DFT results

Within rev-vdW-DF2 with HSE06 band edges, the point defect Ni_Mg in Mg1 Se2 Zn1 [P-4m2, #115] (ordered alloy, elemental reference states for all atomic chemical potentials) (remark: not checked against measurements) is found to have a ΔH_f (E_F = E_VBM + E_g/2) of 2.94 eV and a favored charge state for the Fermi level at the gap center of 0.00 e.
Sr on Zn's site in zinc-blende ZnSe [F-43m] (with the pure elements as reservoirs) was studied in HSE06 (remark: not checked against measurements), where its ΔH_f (E_F = E_VBM + E_g/2) equals -0.71 eV, its favored charge state for the Fermi level at the gap center equals 0.00 e and its defect formation energy at the valence band maximum (q = 0) equals -0.71 eV.
Within r2SCAN+rVV10 with HSE06 band edges, Ni on Al's site in GaAlSb2 [P-4m2] (an ordered alloy, with the pure elements as reservoirs) (remark: not checked against measurements) is found to have a ΔH_f (E_F = E_VBM + E_g/2) of 1.55 eV and a favored charge state for the Fermi level at the gap center of -1 e.
Within r2SCAN+rVV10 with HSE06 band edges, interstitial P in Bi3SbTe6 [R-3m] (an ordered alloy, with the pure elements as reservoirs) (remark: a lower state may be missing; not checked against measurements) is found to have a ΔH_f (E_F = E_VBM + E_g/2) of 2.08 eV and a favored charge state for the Fermi level at the gap center of 1 e.
Within rev-vdW-DF2 with HSE06 band edges, the point defect H_Se in rocksalt lead selenide [Fm-3m, #225] (chemical potentials referenced to the elemental phases) (remark: not checked against measurements) is found to have a ΔH_f (E_F = E_VBM + E_g/2) of 2.32 eV and a favored charge state for the Fermi level at the gap center of 1 e.
The point defect Rh_Zn in Mg1 O2 Zn1 [Pmc2_1, #26] (ordered alloy, elemental reference states for all atomic chemical potentials) was studied in HSE06 (remark: a hybrid suits this metal reservoir poorly; not checked against measurements), where its ΔH_f (E_F = E_VBM + E_g/2) equals 3.31 eV, its favored charge state for the Fermi level at the gap center equals 1 e, its defect formation energy at the valence band maximum (q = +2) equals 0.46 eV, its defect formation energy at the valence band maximum (q = +1) equals 1.38 eV and its defect formation energy at the valence band maximum (q = 0) equals 3.43 eV.
Within r2SCAN with HSE06 band edges, the point defect Cu_Zr in HZO [Cmmm, #65] (chemical potentials referenced to the elemental phases) (remark: not checked against measurements) is found to have a ΔH_f (E_F = E_VBM + E_g/2) of 9.33 eV and a favored charge state for the Fermi level at the gap center of -2 e.
Within r2SCAN with HSE06 band edges, the point defect Sr_Dy in cubic dysprosium oxide (Wyckoff site 8a, coordination number 6 with O ligands, mean distance 2.28 Å, each chemical potential equal to the energy per atom of the pure element) (remark: the guest's 4f shell is frozen; not checked against measurements) is found to have a ΔH_f (E_F = E_VBM + E_g/2) of 2.87 eV and a favored charge state for the Fermi level at the gap center of -1 e.
Within HSE06, the point defect Se_O in corundum-type gallium oxide (chemical potentials referenced to the elemental phases) (remark: not checked against measurements) is found to have a ΔH_f (E_F = E_VBM + E_g/2) of 6.09 eV, a favored charge state for the Fermi level at the gap center of 0.00 e, a defect formation energy at the valence band maximum (q = +5) of -3.76 eV, a defect formation energy at the valence band maximum (q = +4) of -2.40 eV and a defect formation energy at the valence band maximum (q = 0) of 6.09 eV.
Within HSE06, the point defect P_Zn in Mg1 Se8 Zn7 [F-43m, #216] (ordered-alloy host, defect on the 24g position with 4 Se neighbours (mean distance 2.46 Å), pure elements as chemical-potential references, Δμ = 0) (remark: not checked against measurements) is found to have a ΔH_f (E_F = E_VBM + E_g/2) of 3.73 eV, a favored charge state for the Fermi level at the gap center of 1 e, a defect formation energy at the valence band maximum (q = +3) of 1.71 eV, a defect formation energy at the valence band maximum (q = +2) of 2.04 eV, a defect formation energy at the valence band maximum (q = +1) of 2.48 eV and a defect formation energy at the valence band maximum (q = 0) of 4.16 eV.
Within HSE06, Pd on Al's site in YAl3N4 [Cm] (an ordered alloy, on the 2a site with 4 N neighbours at a mean 1.95 Å, with the pure elements as reservoirs) (remark: a hybrid suits this metal reservoir poorly; not checked against measurements) is found to have a ΔH_f (E_F = E_VBM + E_g/2) of 5.75 eV, a favored charge state for the Fermi level at the gap center of -1 e, a defect formation energy at the valence band maximum (q = +3) of 3.49 eV, a defect formation energy at the valence band maximum (q = +2) of 4.07 eV, a defect formation energy at the valence band maximum (q = 0) of 5.90 eV and a defect formation energy at the valence band maximum (q = -1) of 7.61 eV.
The point defect Mo_i in zincblende zinc sulfide (chemical potentials referenced to the elemental phases) was studied in rev-vdW-DF2 with HSE06 band edges (remark: a lower state may be missing; not checked against measurements), where its ΔH_f (E_F = E_VBM + E_g/2) equals 4.54 eV and its favored charge state for the Fermi level at the gap center equals 1 e.
Within r2SCAN with HSE06 band edges, the point defect Pb_Al in Al1 In1 P2 [P-4m2, #115] (chemical potentials referenced to the elemental phases) (remark: not checked against measurements) is found to have a ΔH_f (E_F = E_VBM + E_g/2) of 2.34 eV and a favored charge state for the Fermi level at the gap center of 1 e.
Within r2SCAN with HSE06 band edges, the point defect As_La in cubic lanthanum oxide [Ia-3, #206] (Wyckoff site 8a, coordination number 6 with O ligands, mean distance 2.45 Å, each chemical potential equal to the energy per atom of the pure element) (remark: not checked against measurements) is found to have a ΔH_f (E_F = E_VBM + E_g/2) of 6.69 eV and a favored charge state for the Fermi level at the gap center of 0.00 e.
The point defect Sc_Cd in zincblende cadmium sulfide (chemical potentials referenced to the elemental phases) was studied in HSE06 (remark: a hybrid suits this metal reservoir poorly; not checked against measurements), where its ΔH_f (E_F = E_VBM + E_g/2) equals -3.23 eV, its favored charge state for the Fermi level at the gap center equals 1 e and its defect formation energy at the valence band maximum (q = +1) equals -4.28 eV.
A vanadium-on-Al substitution in aluminum antimonide (chemical potentials referenced to the elemental phases) was studied in HSE06 (remark: a hybrid suits this metal reservoir poorly; not checked against measurements), where its ΔH_f (E_F = E_VBM + E_g/2) equals 0.78 eV, its favored charge state for the Fermi level at the gap center equals 0.00 e, its defect formation energy at the valence band maximum (q = 0) equals 0.78 eV and its defect formation energy at the valence band maximum (q = -1) equals 1.73 eV.
The point defect Mg_Cd in cadmium telluride (chemical potentials referenced to the elemental phases) was studied in r2SCAN+rVV10 with HSE06 band edges (remark: not checked against measurements), where its ΔH_f (E_F = E_VBM + E_g/2) equals -1.00 eV and its favored charge state for the Fermi level at the gap center equals 0.00 e.
The point defect Fe_Y in rhombohedral yttrium oxyfluoride [R-3m, #166] (chemical potentials referenced to the elemental phases) was studied in r2SCAN with HSE06 band edges (remark: not checked against measurements), where its ΔH_f (E_F = E_VBM + E_g/2) equals 6.77 eV and its favored charge state for the Fermi level at the gap center equals 0.00 e.
Within HSE06, the point defect P_i in Mg1 Se4 Zn3 [P-43m, #215] (ordered alloy, elemental reference states for all atomic chemical potentials) (remark: a lower state may be missing; not checked against measurements) is found to have a ΔH_f (E_F = E_VBM + E_g/2) of 3.00 eV, a favored charge state for the Fermi level at the gap center of 1 e, a defect formation energy at the valence band maximum (q = +1) of 1.68 eV, a defect formation energy at the valence band maximum (q = 0) of 3.29 eV and a defect formation energy at the valence band maximum (q = -1) of 4.95 eV.
Ca on Ti's site in tetragonal PbTiO3 [P4mm] (with the pure elements as reservoirs) was studied in HSE06 (remark: a hybrid suits this metal reservoir poorly; not checked against measurements), where its ΔH_f (E_F = E_VBM + E_g/2) equals 2.78 eV, its favored charge state for the Fermi level at the gap center equals -2 e, its defect formation energy at the valence band maximum (q = 0) equals 5.26 eV and its defect formation energy at the valence band maximum (q = -2) equals 5.89 eV.
Within rev-vdW-DF2 with HSE06 band edges, the point defect Bi_Se in Ge4 S3 Se1 [P-1, #2] (ordered alloy, elemental reference states for all atomic chemical potentials) (remark: not checked against measurements) is found to have a ΔH_f (E_F = E_VBM + E_g/2) of 1.81 eV and a favored charge state for the Fermi level at the gap center of -1 e.
Within r2SCAN with HSE06 band edges, the point defect Au_Al in Al3 In1 P4 [P-43m, #215] (ordered alloy, elemental reference states for all atomic chemical potentials) (remark: not checked against measurements) is found to have a ΔH_f (E_F = E_VBM + E_g/2) of 2.89 eV and a favored charge state for the Fermi level at the gap center of -1 e.
Within r2SCAN+rVV10 with HSE06 band edges, the point defect Ca_Sb in stibnite antimony trisulfide [Pnma, #62] (Wyckoff position 4c, 6-fold coordinated by S, mean distance 2.84 Å, elemental reservoirs) (remark: a lower state may be missing; not checked against measurements) is found to have a ΔH_f (E_F = E_VBM + E_g/2) of -4.06 eV and a favored charge state for the Fermi level at the gap center of -1 e.
The point defect Ar_i in rhombohedral lanthanum aluminate [R-3c, #167] (chemical potentials referenced to the elemental phases) was studied in rev-vdW-DF2 with HSE06 band edges (remark: a lower state may be missing; not checked against measurements), where its ΔH_f (E_F = E_VBM + E_g/2) equals 10.11 eV and its favored charge state for the Fermi level at the gap center equals 0.00 e.